crystal	space group	case	functional	remark	result
H interstitial at the coincidence-site-lattice interface between IrAl(110) and O-terminated α-SiO2(0001) (quartz)	-	solute coverage 1 atom per 1.27 nm², 10:6 coincidence cell, 0° rotation, SiO2 strained 1.4% and -0.6%	GGA-PBEsol	the same calculation in r2SCAN missed its lab check; an idealized interface, with no sites tried inside the SiO2; the partner has distorted; the fracture surfaces are metastable; the conductor would break within itself first; the bare oxygen-rich face may have a lower form	Rice-Wang change in cleavage work per impurity atom (negative when embrittling), impurity left on the IrAl side of the cleaved interface 0.14 eV
metal-ferroelectric-metal stack of (001)-oriented Pca2_1 Hf0.5Zr0.5O2 and Si-terminated CoSi2(001) at zero bias	-	film: 8 cation layers of ordered alloy, electrodes: fluorite-type CoSi2 strained to film, model: abrupt and single-domain, polarization reference: cubic fluorite	PBEsol on r²SCAN+rVV10 geometries	not checked against measurements; the electrode is strained by up to 5.1%	out-of-plane electric field Ez inside the film (negative if antiparallel to P) -0.1 MV/cm
the gas-phase protolysis PtCl2(CO)2 + CH3C(O)OH → Pt(CH3C(O)O)Cl(CO)2 + HCl	-	-	ωB97X-D3(BJ)	-	d(H–Cl) of the new bond in the second product 1.28 Å; H-Cl Mayer BO (bond formed, product 2) 0.99
niobium trialuminide	I4/mmm	D0₂₂, equal biaxial tensile strain within the (100) plane, zero stress along the plane normal	RPBE	not checked against measurements; in r2SCAN an instability sets in before the peak	biaxial σ_ideal (true stress, first peak) 15.1 GPa; biaxial engineering strain at peak stress 11 %
Re cluster with 6 atoms on Ta(110)	-	most favorable lying-down configuration	r²SCAN+rVV10	-	d_min(Re-Re) in the cluster 2.52 Å; nearest-neighbor distance to a surface Ta atom 2.47 Å; Bader charge transfer from the cluster to the support (positive when the cluster loses electrons) -3.52 e; sum of the Hirshfeld spin moments of the cluster atoms 0.0 Bohr magnetons; cluster adhesion energy referenced to the unrelaxed gas-phase cluster in its supported shape (positive means bound) 26.90 eV
Nb4N3	I4/mmm	Os interstitial	r²SCAN	-	QTAIM atomic charge q(Os) -1.33 e; local magnetic moment on Os 0 Bohr magnetons; trace of the relaxation volume tensor 18.1 Å³; minimum Os-Nb distance 2.32 Å
the gas-phase ligand exchange InHCl2 + SiH4 → InH2Cl + SiH3Cl	-	-	r²SCAN-D4//ωB97X-D3(BJ)	not checked against measurements	H(products) − H(reactants) at 298 K 21.8 kJ mol⁻¹
distorted form of the adsorbate-free c-TaN(100) surface	-	C atom (bonded to 3 H and C) of intact adsorbed BuSH, at a coverage of 0.65/nm²	r²SCAN on r²SCAN+rVV10 geometries	the thin slab distorts; the surface is metastable, as it has a lower form; the hole is probably overscreened in this small cell	Bader atomic charge q(C) in the core-hole final state, hole charge counted -1.12 e; core-hole-induced increase in the adsorbate's Bader electron count (overestimates CT) 0.43
MFM capacitor of tetragonal (P4mm) KNbO3 (001) with its TiN(001) top and bottom electrodes shorted	-	16 cation planes thick, ending in NbO2 below and KO above, rock-salt TiN strained to fit the film, started as one domain, polarized away from the top interface, at the interface that the polarization points away from	r²SCAN+rVV10	not checked against measurements; the electrode is strained by up to 6.0%	interplanar distance from the film's interfacial cation layer to the nearest electrode plane 2.69 Å; out-of-plane buckling of the electrode's atomic layer adjacent to the film 0.86 Å; σ_Bader (electrode half next to the interface) 2.87 e/nm²; Bader atomic charge averaged over the film's outermost O atoms -1.20 e; z(outermost O) − z(outermost cations) in the film (z pointing outward) 0.42 Å
the gas-phase dissociation Cu(nacnac)(C2H4) → Cu(nacnac) + C2H4	-	nacnac: N,N'-dimethyl-2,4-pentanediiminato	ωB97M-V//ωB97X-D3(BJ)	not checked against measurements	dissociation energy at 0 K 1.28 eV
niobium disilicide	P6_222	phosphorus trapped by the silicon vacancy, P coordination: 5 Nb + 7 Si, vacancy E_f included, P ref.: PH3 with H2 evolved, Si ref.: pure element	RPBE on rescaled r²SCAN geometries	not checked against measurements	solution energy E_sol excluding zero-point energy 0.10 eV; solution energy E_sol with r²SCAN ZPE -0.07 eV
(OH + H)/AlN(10-10) at full coverage (one OH atop each surface Al, one H atop each surface N)	-	band of the bend of OH bonded to Al and Hf (the lower in wavenumber of 2 such; one mode per cell) at the reacting site after the step O-H* + HfCl4 → O-HfCl3* + HCl, cell area 0.9 nm²	r²SCAN+rVV10	not checked against measurements; the product may have lower forms; less sure, as it couples to atoms that were held	out-of-plane IR intensity per cell 0.0 km/mol
anatase TiO2 supercell of 16 formula units with 1 Mg and 1 W substituting for Ti	-	lowest arrangement found in the search, no applied stress, Pmm2, undistorted-anatase axes a ≤ b, single domain at 0 K, clamped lattice	DFT-LDA	the same calculation in r2SCAN+rVV10 missed its lab check	average static dielectric constant 41.7; static dielectric constant ε0 in the a direction 56.9; zero-frequency dielectric constant for E ∥ b 44.3; static dielectric constant along c 24.0
Ni-segregated Mo(110)/wz-AlN(000-1) coincidence interface, N-terminated	-	most open Mo site, solute density 1/0.84 nm⁻², coincidence cell 6:5, twist 19.5°, ε(AlN) = 1.4%, -0.6%	r²SCAN	not checked against measurements; an idealized interface, with no sites tried inside the AlN	impurity segregation energy with respect to the substitutional position in bulk Mo (negative = attractive) -0.09 eV
nickel monosilicide	Pnma	defect complex of As_Si with off-centre N_Ni, structure type: MnP, supercell size: 96 sites	r²SCAN	-	pair separation r(As–N) for the most stable structure identified 3.14 Å
bare α-Al2O3(1-102)	-	Cl atom (bonded to Hf, and to Al of the surface; one of 3 alike) of intact adsorbed HfCl4, coverage 0.82 per nm²	r²SCAN ΔSCF on r²SCAN+rVV10 geometries	not checked against measurements	Cl 2p3/2 XPS chemical shift referenced to the Cl atom bonded to Hf in the free HfCl4 molecule -1.76 eV; Cl 2p3/2 CLS in the initial-state approximation, relative to Cl bonded to Hf in isolated HfCl4 molecules -0.81 eV; final-state component ΔE_final of the Cl 2p3/2 shift from Cl bonded to Hf in HfCl4 gas -0.95 eV
rupture of the Si–N linkage upon HF2⁻ attack on Si(NH2)3–NH2 (a molecular model of silicon nitride) in aqueous media	-	cluster-continuum, 1 added explicit waters, etchant at 1 M, addition–elimination via an adduct	ωB97M-V/SMD//B3LYP-D4	this method missed its lab check; with so few waters the separated reactants lie too high, so the etchant seems too reactive	G(reactant complex) − G(separated reactants) at 25 °C 24.6 kJ mol⁻¹; Gibbs free energy of the first transition state (Si-F bond formation) relative to the separated reactants at 25 °C 56.4 kJ mol⁻¹; relative Gibbs energy of the intermediate adduct (25 °C, separated reactants taken as zero) -6.2 kJ mol⁻¹; Gibbs free energy of TS2 (Si–N bond cleavage) relative to the separated reactants at 25 °C 16.2 kJ mol⁻¹; relative Gibbs energy of the post-reaction complex (25 °C, separated reactants as zero) -39.7 kJ mol⁻¹
amorphous SiO2 with 1.4 free OH per nm²	-	one impact of a neutral 25 eV Kr atom, incident along the normal, aimed at a point 0.1 Å from the highest Si atom, on a line that passes 1.28 Å from O at the top and 1.96 Å from H 0.1 Å above the top, slab at 0 K, depths below the host's highest atom, negative above it	r²SCAN molecular dynamics	one trajectory, not a mean; a learned potential made the glass	depth of the incident particle at 121.3 fs -0.56 Å; depth of the incident particle at 161.8 fs -0.85 Å; depth of the incident particle at 203.2 fs -1.19 Å; depth of the incident particle at 284 fs -1.98 Å; depth of the incident particle at 324.5 fs -2.41 Å
diamond cubic Si	Fd-3m	Zn on Si's site next to interstitial Cr, charge 0, spin 2, about Cs symmetry, nucleus: Si with 4 Si at 2.33 to 2.36 Å, 4.86 Å from the atom with the most spin, mean of 2 alike	HSE	the isotropic part lacks core polarization	smallest-magnitude principal value of the ²⁹Si hyperfine tensor -5.68 MHz; intermediate-magnitude principal value of the ²⁹Si hyperfine tensor -5.77 MHz; ²⁹Si A-tensor eigenvalue of greatest magnitude -6.29 MHz
sulfur diffusion along the Σ=5 (001) twist boundary of face-centred cubic Cu	-	-	r²SCAN	this method missed its lab check	S–V pair migration energy along [-130] (Cu sites) 0.53 eV
monoclinic HfO2	P21/c	Ta on Hf's site next to Zr on Hf's site, charge 0, spin 1/2, about C1 symmetry, nucleus: Zr with 7 O at 2.04 to 2.28 Å, part of the defect, 3.4 Å from the atom with the most spin	HSE	not checked against measurements	CQ(⁹¹Zr) -20.3 MHz; quadrupolar asymmetry parameter ηQ 0.32
CaF2	Fm-3m	interstitial Ag	r²SCAN with HSE06 band edges	a lower state may be missing; the guest may have taken a host atom's site	zero-phonon transition energy for hole capture by the q = -1 defect 7.41 eV; Franck–Condon relaxation energy on hole trapping by the -1 charge state 2.19 eV; emission FWHM at room temperature for hole capture in charge state -1 0.83 eV
zircon-type hafnium orthosilicate	-	complex formed by a N dopant on an O site and a Si antisite on the Hf site, lowest-energy configuration for each charge state	HSE	it may have changed its form; not checked against measurements	change in defect formation energy at +2% biaxial strain in the (001) plane for charge state +1, with the Fermi level at the VBM 437 meV
LaAlO3 in the amorphous state	-	reaction Al-O + HCl → Al-Cl + H-O of one molecule with one Al-O bond, at one typical 1.79 Å bond of the attacked AlO4 unit, leaving O shared by 2 Al and 1 La, its other bonds at 93° and 126° to this one	r²SCAN+rVV10	this method missed its lab check on reaction energies; a learned potential made the glass; other bonds change too; the search is unsure in glasses with a metal; the molecule falls apart with no barrier; the attacked bond doesn't fully break	net reaction energy E_rxn (reference: molecule in vacuum and empty glass matrix, negative values favorable) 0.81 eV